The removal of one surface atom as AlCl3(g) on hydroxylated α-Al2O3(0001) with 15.3 × 10¹⁴ bridging OH cm⁻² and 2.9 × 10¹⁴ adsorbed HCl cm⁻² (1.37 nm² cell) was studied in RPBE//r²SCAN+rVV10 (remark: not checked against measurements; an upper bound), where its removal energy (at the easiest site found, with any ligands taken from the surface) equals 2.42 eV.
The point defect Ta_Mg in orthorhombic ordered Mg0.5Zn0.5O in No. 26 (an ordered alloy) was studied in DD-RSH-CAM (remark: this charge state isn't settled), where its distance from the Ta atom to its nearest neighbour, O (charge +3) equals 1.85 Å, its displacement of the Ta atom from the lattice site (charge +3) equals 0.06 Å, its distance from the Ta atom to its nearest neighbour, O (charge +2) equals 1.92 Å and its displacement of the Ta atom from the lattice site (charge +2) equals 0.14 Å.
A Cl atom (in Cl3Zr; bonded to Zr; one of 3 alike) of reacted ZrCl4 (split into Cl3FZr (with F from the slab, on F) and Cl (on Si)) on Si(111) slab with every first-layer Si singly terminated by F (coverage 0.87 per nm²) was studied in HSE06 ΔSCF on r²SCAN+rVV10 geometries (remark: not checked against measurements; an idealized termination; other products may be lower), where its core-level Cl 2p3/2 binding-energy shift (relative to Cl bonded to Zr in gaseous ZrCl4) equals -0.95 eV.
Within rev-vdW-DF2 on r²SCAN+rVV10 geometries, the reaction Si-H + H2 → Si-H + H2 of one molecule with one Si-H bond in amorphous hydrogenated silicon carbonitride (a-SiCN:H) containing 21 at.% hydrogen (Si46N32C26H28 model) (at one 1.49 Å bond picked as typical, with the attacked Si bonded to 1 H, 1 N and 2 C, and the leaving H to 1 Si) (remark: the same calculation in r2SCAN+rVV10 missed its lab check on reaction energies; the glass is a bond-switching model; this glass's gap and easiest reactions may be those of defects; an exchange, so it measures only a rearrangement of the glass) is found to have a reaction energy (from the free gas and the empty glass, with the by-product removed to the gas, negative if favourable) of 0.00 eV.
Within ωB97M-V/SMD//B3LYP-D4, the third intermediate in the aqueous cleavage of the Si-N bond of Si(NH2)3-NHBH2 (a cluster model of SiBN) by water (helped by H3PO4) (3 further explicit waters, etchant at 1 mol/L, associative path; at this point: adduct) is found to have a Si-N Wiberg bond order (bond to the leaving group) of 0.73, an intrinsic atomic orbital charge on the central Si of 1.78 e, an intrinsic atomic orbital charge on the leaving N of -0.95 e and a Si-O Wiberg bond order (new bond) of 0.81.
Within DFT (r2SCAN), an H atom (neighbours In at 1.75 Å (which has 4 O), Zn at 1.99 Å (4 O); nearest O at 2.41 and 2.51 Å) at an O vacancy with one H 2.2 Å away (charge -1; as H on metal; the missing O was bonded to 4 In; the metals nearest to the vacant site are In at 1.8 Å, In at 2.0 Å, In at 2.4 Å, In at 2.6 Å and In at 3.7 Å) in a-In–Ga–Zn–O with cation ratio In:Ga:Zn = 3:1:1 (remark: such values missed their lab check, which had only other elements; a learned potential made the glass; it may ionize in a larger cell; metals trap two of the electrons, and in HSE06 such forms are almost never as stable as charge +1) is found to have a quadrupole coupling C_Q of ²H of 0.056 MHz and a field-gradient asymmetry η of 0.16.
Within hybrid DFT (HSE06), the point defect Pb_Al in monoclinic ordered Ga0.125Al0.875N in No. 8 (an ordered alloy, on the 2a site with 4 N neighbours at a mean 1.90 Å, with the pure elements as reservoirs) (remark: not checked against measurements) is found to have a formation energy with Fermi level in mid gap of 6.48 eV, a most stable charge with Fermi level in mid gap of 1 e, a formation energy with Fermi level at valence band top (charge +1) of 3.86 eV, a formation energy with Fermi level at valence band top (charge 0) of 7.25 eV and a formation energy with Fermi level at valence band top (charge -1) of 10.80 eV.
The reaction Si-H + CH3OH → Si-OCH3 + H2 of one molecule with one Si-H bond in hydrogenated amorphous silicon, with 10% H (modelled as H12Si108) (at one 1.5 Å bond picked for a low transition state, with the attacked Si bonded to H at 1.50, Si at 2.35, Si at 2.45 and Si at 2.49 Å, and the leaving H to 1 Si) was studied in transition-state theory on r²SCAN+rVV10 (remark: not checked against measurements; a learned potential made the glass; other bonds change too; some cells of the glass have a lower form; counted from a lower form of the glass; no tunnelling or back reaction), where its log10 of the rate per bond in s⁻¹ (in equilibrium with the gas at 1 bar, 400 °C) equals -5.4 and its log10 of the rate per bond in s⁻¹ (in equilibrium with the gas at 1 bar, 900 °C) equals -1.3.
Within DFT (r2SCAN), a Ga atom (bonded to 5 O at 1.82 to 2.04 Å) in gallium zinc oxide (amorphous, 5 Ga per 1 Zn) (defect-free, quenched sample 3) (remark: such values missed their lab check; a learned potential made the glass) is found to have a quadrupole coupling C_Q of ⁷¹Ga of -15.7 MHz and a field-gradient asymmetry η of 0.54.
A nearest-neighbor N_O–Ta_Hf pair in baddeleyite-type HfO2 (on the O site with 4 Hf neighbours at a mean 2.20 Å, net spin 1 μB at charge +1 and 0 μB at charge 0, in a metastable form at charge +1) was studied in DFT (r2SCAN) (remark: one charge is never the lowest (negative U); such energies were too low in their lab check), where its vertical emission energy if radiative (electron capture at charge +1) equals 2.88 eV.
A nearest-neighbor B_C–B_Si pair in 4H-SiC (4H polytype, charge 0, Cs symmetry, local vibrational mode: the 2nd highest of 2, mostly of atoms other than the defect's B and B, in a phonon gap) was studied in PBEsol at r²SCAN's lattice (remark: its lab check passed, but had no case like this), where its harmonic wavenumber equals 654 cm-1.
An O atom (neighbours Ga at 1.86 Å (which has 5 O), Ga at 1.90 Å (4 O), Zn at 2.03 Å (5 O); 2.73 Å from the defect) at interstitial H (charge -1; as H on metal; nearest metals Ga at 1.6 Å, Ga at 1.8 Å, Ga at 2.8 Å, In at 3.0 Å and Ga at 3.2 Å) in a-In–Ga–Zn–O with cation ratio In:Ga:Zn = 1:2:1 was studied in r²SCAN ΔSCF (remark: not checked against measurements; a learned potential made the glass; usually not the lowest form at this charge; without the cell's charged background, about 0.2 eV higher per unit of positive charge), where its core-level O 1s binding-energy shift (relative to its element's mean in the defect-free film) equals -0.57 eV.
Within DFT (r2SCAN), co-substituted antipolar Pbca-HfO2 with Al at a cation fraction of 3.12% and H at an anion fraction of 1.56% (stress-free, one quasi-random Hf31AlO63H cell) (remark: not checked against measurements) is found to have an energy relative to the polar Pca21 phase of -7.1 meV per formula unit.
the reactant complex of the gas-phase silylation AlF3 + Si2Cl6 → Al(SiCl3)F2 + SiCl3F (singlet) was studied in ωB97X-D3(BJ), where its entropy at 298 K and 1 bar relative to the separated reactants equals -151.2 J/(mol K), its Al-Cl distance (additional bond between the two reactants) equals 2.39 Å, its Al-Cl Mayer bond order (additional bond between the two reactants) equals 0.47 and its total Hirshfeld charge on the first reactant's atoms equals -0.28 e.
Within DFT (PBEsol), K-doped monoclinic Hf0.5Zr0.5O2 (P21/c) with K on 6.25% of cation sites and charge-compensating vacancies on 4.69% of O sites (stress-free, one quasi-random Hf15Zr15K2O61 cell) (remark: not checked against measurements) is found to have a mean optical permittivity of 4.94.
Within harmonic transition-state theory on r²SCAN+rVV10//rev-vdW-DF2, the reaction Si3H8* → SiH3SiHSiH3* + H* on Si-terminated CoSi2(111) precovered with 3.4 (EtCp) per nm² (1.49 nm² cell) (remark: the same calculation in rev-vdW-DF2 missed its lab check on clean surfaces' barriers; the layer has a lower arrangement that the search missed) is found to have a log10 of the forward rate constant in s⁻¹ (200 °C) of -10.7, a log10 of the forward rate constant in s⁻¹ (300 °C) of -7.0, a log10 of the forward rate constant in s⁻¹ (400 °C) of -4.4 and a log10 of the reaction probability per collision from the gas (300 °C, if the layer doesn't block it) of -20.0.